At the r²SCAN level, Sr$_{4}$SnTe$_{5}$ in R-3m, rhombohedral shows a lowest ω$_{opt}$(Γ) (< 0 if imaginary) of 32.41 cm⁻¹.
According to SevenNet-0 (machine-learned potential), Tl$_{4}$H$_{3}$F in I4/mmm, tetragonal (remark: doubtful: it relaxed to a cell whose proportions differ from the given one's by over 8%) has a lowest ω$_{opt}$(Γ) (< 0 if imaginary) of -680.0 cm⁻¹.
According to HISS, K$_{2}$Li$_{2}$SeTe in P4mm, tetragonal (+1.2% uniaxial deformation along [110]) has a lowest ω$_{opt}$(Γ) (< 0 if imaginary) of 80.30 cm⁻¹.
At the r²SCAN+D3(BJ) level, SiH$_{3}$I in Pmn2$_{1}$, orthorhombic shows a lowest ω$_{opt}$(Γ) (< 0 if imaginary) of 32.97 cm⁻¹.
At the optB88-vdW level, Ca$_{4}$TeSe$_{3}$ in R-3m, rhombohedral shows a lowest ω$_{opt}$(Γ) (< 0 if imaginary) of 67.99 cm⁻¹.
At the PBEsol level, cubic pyrochlore calcium pyrotantalate (7.5 GPa) shows a lowest ω$_{opt}$(Γ) (< 0 if imaginary) of 54.27 cm⁻¹, a mean high-frequency relative permittivity of 4.952, an isotropically averaged refractive index n(λ → ∞) of 2.225 and an extraordinary minus ordinary refractive index of 0.000.
At the BEEF-vdW level, HfTi$_{2}$GaB in P4/mmm, tetragonal shows a lowest ω$_{opt}$(Γ) (< 0 if imaginary) of 103.0 cm⁻¹.
According to PBEsol, SrClBr in R-3m, rhombohedral ((11-20) in-plane biaxial strain of -0.5%) has a lowest ω$_{opt}$(Γ) (< 0 if imaginary) of 59.29 cm⁻¹, a mean high-frequency relative permittivity of 3.230 and an isotropically averaged refractive index n(λ → ∞) of 1.797.